Computed values

compound	system	functional	remark	result
wurtzite CoO(0001) with 5.7 bridging OH per nm² (a model of cobalt's native oxide)	reaction C4H12NOSi* + H2 → C4H13NOSi + H* at a full inhibitor layer of bis(dimethylamino)dimethylsilane (bound by SiMe2(NMe2)2 + H* → SiC4H12N* + C2H7N; 2.8 per nm²), 1.40 nm² cell, gas at 10 Pa	transition-state theory on r²SCAN+rVV10	this method missed its lab check on layers' densities and losses	Arrhenius activation energy of the reaction from the adsorbed state (250 °C) 0.73 eV; log10 of the prefactor of the reaction from the adsorbed state in s⁻¹ (250 °C) 9.4; log10 of the rate constant of the reaction from the adsorbed state in s⁻¹ (250 °C) 2.4; log10 of the reverse rate constant in s⁻¹ (250 °C) 12.9; Arrhenius activation energy of desorption of the gaseous product (250 °C) 0.97 eV; log10 of the prefactor of desorption of the gaseous product in s⁻¹ (250 °C) 20.0
amorphous HfO2 with 6.7×10¹⁴ OH/cm²	reaction O-H* + HfCl4 → O-HfCl3* + HCl at a full inhibitor layer of butyl(dimethylamino)dimethylsilane (bound by SiMe2(nBu)(NMe2) + H* → SiC6H15* + C2H7N; 2.5 per nm²), less one molecule per cell,, 1.19 nm² supercell, gas pressure 10 Pa	transition-state theory on ωB97M-V//r²SCAN+rVV10	not checked against measurements; one patch of a glass that a learned potential made; with estimated vibrations	Arrhenius activation energy of the reaction from the adsorbed state (250 °C) 1.18 eV; log10 of the rate constant of the reaction from the adsorbed state in s⁻¹ (250 °C) 1.8; log10 of the reverse rate constant in s⁻¹ (250 °C) 10.4; log10 of the reaction probability per collision (250 °C) 0.0
OH-terminated wurtzite ZnO(0001) with a bridging hydroxyl density of 5.6 nm⁻²	reaction [C4H9S]* + Ru(EtCp)2 → EtCp* + [C4H9S]Ru(EtCp) (Ru(EtCp)2 = bis(ethylcyclopentadienyl)ruthenium) at a full inhibitor layer of butanethiol (bound by BuSH + OH* → C4H9S* + H2O; 5.5 per nm²), 1.44 nm² supercell, gas pressure 10 Pa	transition-state theory on rev-vdW-DF2//r²SCAN+rVV10	not checked against measurements; from a constrained structure, not a true saddle; the polar slab has an unscreened field; with estimated vibrations	Arrhenius activation energy of the reaction from the adsorbed state (250 °C) 8.88 eV; log10 of the rate constant of the reaction from the adsorbed state in s⁻¹ (250 °C) -71.9; log10 of the reaction probability per collision (250 °C) -87.2
bare TiN(100)	reaction [C3H7O]* + MoO2Cl2 → Cl* + [C3H7O]MoO2Cl at a full inhibitor layer of isopropanol (bound by iPrOH → C3H7O* + ½ H2; 5.0 per nm²), less one molecule per cell,, 1.78 nm² cell, gas at 10 Pa	transition-state theory on optB88-vdW//r²SCAN+rVV10	not checked against measurements; with estimated vibrations	Arrhenius activation energy of the reaction from the adsorbed state (400 °C) 0.59 eV; log10 of the rate constant of the reaction from the adsorbed state in s⁻¹ (400 °C) 8.8; log10 of the reaction probability per collision (400 °C) 0.0
amorphous SiO2 with 4.1 OH per nm²	reaction O-H* + TiI4 → O-TiI3* + HI at a full inhibitor layer of (dimethylamino)trimethylsilane (bound by SiMe3(NMe2) + H* → SiC3H9* + C2H7N; 2.8 per nm²), 1.45 nm² cell, gas at 10 Pa	transition-state theory on r²SCAN+rVV10	not checked against measurements; one patch of a glass that a learned potential made; the slab has a lower form; with estimated vibrations	Arrhenius activation energy of the reaction from the adsorbed state (400 °C) 2.31 eV; log10 of the prefactor of the reaction from the adsorbed state in s⁻¹ (400 °C) 11.7; log10 of the rate constant of the reaction from the adsorbed state in s⁻¹ (400 °C) -5.7; log10 of the reverse rate constant in s⁻¹ (400 °C) 7.4; log10 of the reaction probability per collision (400 °C) -20.6
clean Ru(0001)	reaction HfCp2Me2 → C12H15Hf* + H* (by C-H scission; HfCp2Me2 = bis(cyclopentadienyl)dimethylhafnium) at a full inhibitor layer of aniline (bound by aniline → C6H6N* + ½ H2; 1.9 per nm²), 1.57 nm² supercell, gas pressure 10 Pa	transition-state theory on r²SCAN+rVV10	not checked against measurements; with estimated vibrations	Arrhenius activation energy of the reaction from the adsorbed state (250 °C) 0.07 eV; log10 of the prefactor of the reaction from the adsorbed state in s⁻¹ (250 °C) 10.6; log10 of the rate constant of the reaction from the adsorbed state in s⁻¹ (250 °C) 9.9; log10 of the reverse rate constant in s⁻¹ (250 °C) 4.7; log10 of the reaction probability per collision (250 °C) -0.3
clean Cu(111)	reaction Ru(chd)(CO)3 → Ru(chd)(CO)2* + CO* (Ru(chd)(CO)3 = tricarbonyl(1,3-cyclohexadiene)ruthenium) at a full inhibitor layer of pyridine (bound by pyridine → C5H4N* + ½ H2; 4.7 per nm²), less one molecule per cell,, 1.48 nm² supercell, gas pressure 10 Pa	transition-state theory on optB88-vdW//r²SCAN+rVV10	not checked against measurements; an unconfirmed saddle; the inhibitors move aside, over an unknown barrier; with estimated vibrations	Arrhenius activation energy of the reaction from the adsorbed state (250 °C) 1.89 eV; log10 of the rate constant of the reaction from the adsorbed state in s⁻¹ (250 °C) -5.7; log10 of the reverse rate constant in s⁻¹ (250 °C) 12.4; log10 of the forward rate per site in s⁻¹, ignoring the reverse reaction (250 °C) -12.5
W(110), with half a layer of O in threefold hollows (2×1)	reaction [C4H9S]* + HfCl4 → Cl* + [C4H9S]HfCl3* at a full inhibitor layer of butanethiol (bound by BuSH → C4H9S* + ½ H2; 5.3 per nm²), less one molecule per cell,, 1.70 nm² cell, gas at 10 Pa	transition-state theory on r²SCAN+rVV10	not checked against measurements; from a constrained structure, not a true saddle; the reference layer relaxed to a lower form; the top may be a constrained point on the way into the layer; with estimated vibrations	Arrhenius activation energy of the reaction from the adsorbed state (250 °C) 1.10 eV; log10 of the prefactor of the reaction from the adsorbed state in s⁻¹ (250 °C) 12.7; log10 of the rate constant of the reaction from the adsorbed state in s⁻¹ (250 °C) 2.1; log10 of the reverse rate constant in s⁻¹ (250 °C) -1.7; log10 of the forward rate per site in s⁻¹, ignoring the reverse reaction (250 °C) -6.4
a-MoO3 with 4.1 OH/nm² (Mo native oxide model)	reaction O-H* + MoCl5 → O-MoCl4* + HCl at a full inhibitor layer of bis(dimethylamino)dimethylsilane (bound by SiMe2(NMe2)2 + H* → SiC4H12N* + C2H7N; 2.0 per nm²), 1.46 nm² supercell, gas pressure 10 Pa	transition-state theory on HSE06-D3(BJ)//r²SCAN+rVV10	not checked against measurements; a structure isn't fully relaxed; from a constrained structure, not a true saddle; its electronic state is in doubt; one patch of a glass that a learned potential made; with estimated vibrations	Arrhenius activation energy of the reaction from the adsorbed state (400 °C) 0.76 eV; log10 of the rate constant of the reaction from the adsorbed state in s⁻¹ (400 °C) 8.4
AlN(0001), with NH2 on three in four of the top Al atoms and NH3 on the rest, carrying the product of N-H* + MoO2Br2 → N-MoO2Br* + HBr	reaction MoO2Br* + H2 → MoHO2* + HBr, 1.00 nm² cell, gas at 10 Pa	transition-state theory on rev-vdW-DF2//r²SCAN+rVV10	not checked against measurements; an unconfirmed saddle; the polar slab has an unscreened field; the precursor's own reaction is doubtful; with estimated vibrations	Arrhenius activation energy of the reaction from the adsorbed state (250 °C) 1.51 eV; log10 of the rate constant of the reaction from the adsorbed state in s⁻¹ (250 °C) -2.9; log10 of the reaction probability per collision (250 °C) -15.6
amorphous WO3 with 4.1 OH per nm² (a model of tungsten's native oxide)	reaction [C2H3O2]* + MoCl5 → Cl* + [C2H3O2]MoCl4 at a full inhibitor layer of acetic acid (bound by AcOH + OH* → C2H3O2* + H2O; 3.4 per nm²), less one molecule per cell,, 1.46 nm² cell, gas at 10 Pa	transition-state theory on HSE06-D3(BJ)//r²SCAN+rVV10	not checked against measurements; from a constrained structure, not a true saddle; one patch of a glass that a learned potential made; with estimated vibrations	Arrhenius activation energy of the reaction from the adsorbed state (400 °C) 1.50 eV; log10 of the rate constant of the reaction from the adsorbed state in s⁻¹ (400 °C) 2.0; log10 of the reverse rate constant in s⁻¹ (400 °C) 6.1; log10 of the reaction probability per collision (400 °C) -6.9
amorphous Al2O3 with 7.2×10¹⁴ OH/cm²	reaction O-H* + MoO2(acac)2 → O-MoO2(acac)* + Hacac (MoO2(acac)2 = bis(acetylacetonato)dioxomolybdenum) at a full inhibitor layer of bis(dimethylamino)dimethylsilane (bound by SiMe2(NMe2)2 + H* → SiC4H12N* + C2H7N; 1.8 per nm²), 1.11 nm² supercell, gas pressure 10 Pa	transition-state theory on rev-vdW-DF2//r²SCAN+rVV10	not checked against measurements; a higher saddle may lie on the way; an unconfirmed saddle; crowded by its periodic images; one patch of a glass that a learned potential made; the slab has a lower form; with estimated vibrations	Arrhenius activation energy of the reaction from the adsorbed state (250 °C) 0.93 eV; log10 of the rate constant of the reaction from the adsorbed state in s⁻¹ (250 °C) 1.1